| Crystal | Symmetry | Method | Remark | Result |
|---|---|---|---|---|
| Zr2Ni3Si4 | No. 164 | SCAN | doubtful: the average over energy may be far from the value at the Fermi level itself, and can even change the other way | near-Fermi-level density of states (DOS, window half-width ≈ 0.2 eV) 0.382 states/eV per atom |
| Ni8PdAuSn2 | No. 2 | DFT (PBEsol) | - | mean atomic volume 12.7 Å³/atom |